| formula | space group | functional | remark | median energy of the optical transitions [eV] |
|---|---|---|---|---|
| LiPSr | P6₃/mmc, No. 194 | DFT (r2SCAN) | - | 4.241 |
| bismuth tantalate (BiTaO₄) | C2, No. 5 | DFT (r2SCAN) | - | 6.418 |
| BiCaIO₂ | I4mm, No. 107 | DFT (r2SCAN) | - | 6.437 |
| LaSeCl | F-43m | evGW@r²SCAN | doubtful: the result may have an error that comes from the set-up or the analysis | 9.246 |